Computed values

A (0 1 0)-oriented surface of silica [Cc, no. 9] (4.4 Å thick) was studied in GGA-PBEsol, where its VBM depth below vacuum equals 8.3 eV. Measurements on SiO2 (amorphous) find an ionisation energy of 9.4 eV.
Within r2SCAN+D3(BJ), PtTe [R-3m, no. 166] is found to have a DOS within ~0.2 eV of EF of 0.440 states/eV per atom and an avg. Fermi velocity vF of 8.418 10⁵ m/s.